Mg6Se4TeS [Cm] by r2SCAN → ΔEf -1.41 eV per atom
NiAlGe [F-43m] by optPBE-vdW → ΔEf -0.40 eV per atom
Hf2CSe [P63/mmc] by SevenNet-0 (machine-learned potential) → ΔEf -1.23 eV per atom
NbRu2Pt [P4/mmm] by HSE06 → ΔEf -0.54 eV per atom
K2RbSc3S6 [Cm] by r2SCAN → ΔEf -2.03 eV per atom
AgCuAl4 [P4/mmm] by r2SCAN → ΔEf -0.11 eV per atom
Mg3Ir2RhSn3 [P-62m] by SG4 → ΔEf -0.43 eV per atom
Mg4PdAl [I422] by RPA@r²SCAN → ΔEf -0.31 eV per atom
HgAu2ZnGa [P3m1] by RPA@r²SCAN (remark: doubtful: it includes the strain energy of another functional's geometry) → ΔEf -0.06 eV per atom
Ag3TaSe2Te2 [Cmm2] by PBEsol → ΔEf -0.28 eV per atom
chalcopyrite AgGaS2 by HSE06 → ΔEf -0.63 eV per atom; vs experiment: formation enthalpy -302.8 kJ/mol (298 K, EMF)
BaZn2InSn [I-4m2] by PBEsol → ΔEf -0.40 eV per atom
LaCoGe3 [I4mm] by HSE06 (remark: doubtful: it includes the strain energy of another functional's geometry) → ΔEf -0.53 eV per atom
BaCaY4O8 [F-43m] by PBEsol → ΔEf -3.38 eV per atom
Na2MnSnSe4 [I-4] by LDA (remark: doubtful: it includes the strain energy of another functional's geometry) → ΔEf -0.55 eV per atom
ZnSnAsSb [R3m] by PBEsol+D3(BJ) (remark: doubtful: it includes the strain energy of another functional's geometry) → ΔEf 0.02 eV per atom
LaPdSi [P-6m2] by PBEsol → ΔEf -0.92 eV per atom
In2GaPAs2 [Imm2] by PBEsol → ΔEf -0.23 eV per atom
KRh2P2 [I4/mmm] by HSE06 → ΔEf -0.89 eV per atom
FrRb2Ag3P2 [R-3m] by r2SCAN → ΔEf -0.40 eV per atom
MgZnCdSe2Te [P1] by optB88-vdW (remark: doubtful: it includes the strain energy of another functional's geometry) → ΔEf -0.78 eV per atom
AlAu2Cu9 [P-3m1] by MS-B86bl → ΔEf -0.10 eV per atom
Na2O [Pnma] by r2SCAN → ΔEf -1.35 eV per atom; vs experiment: Na2O (Fm-3m): formation enthalpy -99 kcal/mol, or -1.43 eV/atom (298 K)
TiCu2Ge [P4/mmm] by HSE06 → ΔEf -0.27 eV per atom